| formula | space group | system | functional | remark | result | measured |
|---|---|---|---|---|---|---|
| a free-standing (100) film of 7 cation layers cut from polar orthorhombic (Pca21) Hf0.5Zr0.5O2 | - | polar axis c, Hf and Zr in alternate planes, bare | one-shot HSE06 on r2SCAN+rVV10 orbitals and geometries | not checked against measurements | surface energy (mean of both faces) 1.5 J/m2; energy relative to the bulk monoclinic (P21/c) phase 396.8 meV per cation; energy of the crystal that it was cut from relative to the bulk monoclinic (P21/c) phase 66.1 meV per cation | - |
| unsupported (112) nanosheet comprising 8 cationic layers of t-ZrO$_2$ (P42/nmc) | - | indexed on a 3.6 × 3.6 × 5.2 Å cell, 1×2 cell, bare | r2SCAN+rVV10 | not checked against measurements; it may have no barrier to the lower form; only metastable | surface energy (mean of both faces) 1.9 J/m2; energy relative to the bulk monoclinic (P21/c) phase 612.7 meV per cation; energy above the lowest structure found for this film 26 meV per cation; magnitude of the difference between its faces' vacuum levels 0.32 eV | - |
| a free-standing (101) film of 2 cation layers cut from tetragonal (P42/nmc) HfO2 | - | indexed on a 3.6 × 3.6 × 5.2 Å cell, with 4 H2O taken up on each face per 45 Å² cell | HSE06 on r2SCAN+rVV10 geometries | the same calculation in r2SCAN+rVV10 missed its lab check; it may have no barrier to the lower form; only metastable | surface energy (mean of both faces, relative to the crystal and free H2O at 0 K) -0.2 J/m2; energy change from the bare film (per H2O taken up, negative if favorable) -0.945 eV | - |
| unsupported (11$\bar{2}$0) slab of corundum-type α-Al$_2$O$_3$ (space group R$\bar{3}$c) containing 6 cation layers | - | indexed on a 4.8 × 4.8 × 13.0 Å cell, with 2 HF taken up on each face per 36 Å² cell | one-shot HSE06 on r2SCAN+rVV10 orbitals and geometries | not checked against measurements | surface energy (mean of both faces, relative to the crystal and free HF at 0 K) 0.0 J/m2; energy relative to the bulk α (corundum, R-3c) phase and free HF at 0 K -5.6 meV per cation; energy change from the bare film (per HF taken up, negative if favorable) -2.393 eV | - |
| isolated slab of 6 cation layers cleaved from bulk rutile TiO$_2$ (P42/mnm) along the (100) plane | - | at +2% biaxial strain, bare | HSE06 on r2SCAN+rVV10 geometries | not checked against measurements | surface energy (mean of both faces, relative to the equally strained crystal) 0.7 J/m2; magnitude of the difference between its faces' vacuum levels 0.00 eV | - |
| Mo (molybdenum) | #229 | (734) facet, unreconstructed, vicinal to (211) | r2SCAN+rVV10 on rescaled PBEsol geometries | not checked against measurements | surface energy 3.6 J/m2 | Mo (bcc, Im-3m): mean surface energy 2.2 J/m² |